Calculated properties

According to r2SCAN, VCoGa2 (space group P4/mmm) (remark: With all its spins parallel, the crystal lies 8.3 meV per spin above this order in r2SCAN, which is far less than in the model. So its spins don't follow the model, and none of these values can be relied on) has a mean spins with what they induce (V) of 0.48 μB and a mean spins with what they induce (Co) of 0.67 μB.
According to r2SCAN, orthorhombic CoTbGe (space group Pnma) has a mean spins with what they induce (Co) of 1.16 μB.
According to r2SCAN+U+rVV10, C4H8MnN2O6 (space group C2/c) has a mean spins with what they induce (Mn) of 5 μB.
At the r2SCAN+U level, trigonal YCrP₂O₈ (space group P3̄m1) shows a mean spins with what they induce (Cr) of 3 μB.
At the r2SCAN+U level, orthorhombic TiMnCaSrO₆ (space group Pma2) shows a mean spins with what they induce (Mn) of 3 μB.
At the r2SCAN level, tetragonal TaTiSr₂O₆ (space group P4/mmm) shows a mean spins with what they induce (Ti) of 0.64 μB.
According to r2SCAN+U+rVV10, TlMnInCl4 (space group P21/m) has a mean spins with what they induce (Mn) of 5 μB.
At the r2SCAN+U level, tetragonal VF₃ (vanadium trifluoride) (space group I4₁/a) shows a mean spins with what they induce (V) of 2 μB.
According to r2SCAN, monoclinic W₂GdRbO₈ (space group C2/c) has a mean spins with what they induce (Gd) of 7 μB.
At the r2SCAN level, VRhP (space group Pnma) (remark: With all its spins parallel, the crystal lies 86 meV per spin above this order in r2SCAN, which is far less than in the model. So its spins don't follow the model, and none of these values can be relied on) shows a mean spins with what they induce (V) of 1.79 μB.
At the r2SCAN level, monoclinic RhMgCa₂O₆ (space group C2/m) shows a mean spins with what they induce (Rh) of 2.83 μB.
According to r2SCAN+U, orthorhombic Na₄NiP₂O₇F₂ (space group Imma) has a mean spins with what they induce (Ni) of 2 μB.
According to r2SCAN+U+rVV10, tetragonal MoNaCl₆ (space group P4₂/m) has a mean spins with what they induce (Mo) of 1 μB.
According to r2SCAN, K4OsO4 (space group I4/m) has a mean spins with what they induce (Os) of 2 μB.
At the r2SCAN+rVV10 level, triclinic C₁₆H₂₀CoMo₆N₆O₂₂ (space group P1̄) (remark: Some of its fitted couplings may be false, so none of these values can be relied on) shows a mean spins with what they induce (Co) of 3 μB.
At the r2SCAN+rVV10 level, monoclinic OsKONCl₅ (space group P2₁/m) shows a mean spins with what they induce (Os) of 1 μB.